Computed values

atomic S on the Al-terminated Al3Ti(110) surface, 1.4 S atoms/nm², most stable site by rev-vdW-DF2 → ν_min(S) (lowest of 3 modes, fixed host) 146 cm⁻¹, S vib. freq. (fixed host, 2nd highest of 3 modes) 262 cm⁻¹, frequency ν of the stiffest of the three localized S modes with the host held fixed 309 cm⁻¹
subsurface interstitial S under the Al-terminated γ-TiAl(110) surface, indices of the four-atom cell, 1.5 S atoms/nm², most stable site up to 2.15 Å deep by rev-vdW-DF2 (remark: metastable, as a structure with a displaced host atom lies lower) → ν_min(S) (lowest of 3 modes, fixed host) 307 cm⁻¹, S vib. freq. (fixed host, 2nd highest of 3 modes) 387 cm⁻¹, frequency ν of the stiffest of the three localized S modes with the host held fixed 429 cm⁻¹
one additional S atom incorporated in an amorphous Ti37Al27C36 matrix, in one cell, at the highest saddle of the easiest endless path, with nearby atoms Al 2.23, Al 2.33, Al 2.36, Ti 2.39, Ti 2.66 Å away by DFT-r2SCAN (remark: a learned potential made the glass; no mode is imaginary here, as the unstable one also moves the host) → sulfur vibrational wavenumber in the fixed host (lowest of three modes) 149 cm⁻¹, intermediate of the three vibrational eigenfrequencies of the S atom in a static host 279 cm⁻¹, frequency of the highest of three localized S vibrations with the host held fixed 369 cm⁻¹